With PBE+D3(BJ), we obtain for SnMgLi2 in P4/mmm, no. 123 an electronic density of states near the Fermi level (within about 0.2 eV) of 0.248 states/eV per atom.
With MS2, we obtain for TaTi3Si3Ge in Pm (+2.4% shear strain between [100] and [010]) an electronic density of states near the Fermi level (within about 0.2 eV) of 0.551 states/eV per atom.
With PBEsol, we obtain for Si5C3 in Pm, no. 6 (+2% uniaxial deformation along [100], cell otherwise fixed) an electronic density of states near the Fermi level (within about 0.2 eV) of 0.149 states/eV per atom, a strain energy of 4.492 meV per atom and an applied uniaxial stress (σ > 0 for tension) of 6.044 GPa.
With LDA, we obtain for Au8S in F-43m, no. 216 an electronic density of states near the Fermi level (within about 0.2 eV) of 0.151 states/eV per atom.
With r2SCAN, we obtain for AlTi in P4/nmm, no. 129 (-1.5% uniaxial deformation along [100], cell otherwise fixed) an electronic density of states near the Fermi level (within about 0.2 eV) of 0.889 states/eV per atom, a strain energy of 2.751 meV per atom and an applied uniaxial stress (σ > 0 for tension) of -3.388 GPa.
With PBEsol, we obtain for rock-salt TiN in Fm-3m (+0.75% biaxial strain in the (001) plane) an electronic density of states near the Fermi level (within about 0.2 eV) of 0.412 states/eV per atom, an average Fermi velocity of 7.172 10⁵ m/s, a strain energy of 2.027 meV per atom and a mean biaxial stress (tension positive) of 4.985 GPa.
With r2SCAN+SOC, we obtain for LaGeGa in I-4m2, no. 119 (using the LaGeSi cell parameters) an electronic density of states near the Fermi level (within about 0.2 eV) of 0.363 states/eV per atom.
With PBE, we obtain for Au2Ag2PF in P4mm, no. 99 (under an applied pressure of 10 GPa) an electronic density of states near the Fermi level (within about 0.2 eV) of 0.381 states/eV per atom.
Calculations on PtCuMo6 in Pm-3, no. 200 with PBEsol yield an electronic density of states near the Fermi level (within about 0.2 eV) of 0.839 states/eV per atom.
Calculations on LaPd2Sb2 in P4/nmm (-0.5% biaxial strain in the (100) plane) with optB88-vdW yield an electronic density of states near the Fermi level (within about 0.2 eV) of 0.375 states/eV per atom, a strain energy of 0.169 meV per atom and a mean biaxial stress (tension positive) of -0.417 GPa.
With PBEsol, we obtain for GeSi3C3Sn in P3m1 (at 9 GPa) an electronic density of states near the Fermi level (within about 0.2 eV) of 0.182 states/eV per atom.
With PBE, we obtain for EuMg in Pm-3m, no. 221 (-1% uniaxial deformation along [001]) (remark: doubtful) an electronic density of states near the Fermi level (within about 0.2 eV) of 1.631 states/eV per atom and a spin polarization near EF of 56.66 %.
With vdW-DF-C09, we obtain for L11 PtPd an electronic density of states near the Fermi level (within about 0.2 eV) of 1.763 states/eV per atom and an average Fermi velocity of 3.563 10⁵ m/s.
Calculations on Rh in Fm-3m, no. 225 with rSCAN yield an electronic density of states near the Fermi level (within about 0.2 eV) of 1.288 states/eV per atom and an average Fermi velocity of 6.210 10⁵ m/s.
Calculations on CaCd2AsBi in P3m1, no. 156 (using the CaMg2AsBi cell parameters) with LDA yield an electronic density of states near the Fermi level (within about 0.2 eV) of 0.043 states/eV per atom.
Calculations on Si4GeCSn2 in Cm, no. 8 ((001) plane strained biaxially by +1.5%) with TPSS yield an electronic density of states near the Fermi level (within about 0.2 eV) of 0.115 states/eV per atom, a strain energy of 4.255 meV per atom and a mean biaxial stress (tension positive) of 2.127 GPa.